SbAs3O9 [P21/c]
functional: HSEsol
theoretical E_g: 4.26 eV

Rh₂Ge₃Te₃ (011̄2) surface [R3̄]
functional: DFT-r2SCAN
remark: may be polar
surface energy: 0.94 J/m²

Ga₂₃Sn₆IrO₄₈ [P1]
functional: r2SCANh
magnetic moment: 0.00 Bohr magnetons per atom

Hf₈O₁₃Se₃ [P1]
functional: DFT-r2SCAN
volume: 13.2 Å³/atom

Zr₃In (0 0 1) surface [Pmma]
functional: the study of adsorption in HSE06+D4 (starting from r2SCAN's structures)
HSE06+D4 adsorption energy of hydrogen: -0.35 eV

Cr₃Ta₉S₁₆ [P3̄m1]
functional: DFT-r2SCAN
formation energy from the elements: -1.15 eV atom⁻¹

K₃Zr₈O₈N₄ [P3̄m1]
functional: DFT-r2SCAN
formation energy from the elements: -2.57 eV atom⁻¹

Ba₇Nb₂₈O₄₃ [P2/m]
functional: DFT-r2SCAN
modulus of elasticity in shear: 108 GPa
modulus of elasticity: 274 GPa